Cd2 Cl2 S4 W1 [No. 21] by HSE06 → calculated band gap 1.9 eV
Be1 La2 N2 [No. 139] by r2SCAN+rVV10 → calculated band gap 0.0 eV
Br6 Rb2 Zr1 [No. 225] by DD-r2SCANH with spin-orbit coupling → calculated band gap 5.0 eV
RaCd2As2 [I4/mmm] by HSE06 → calculated band gap 0.6 eV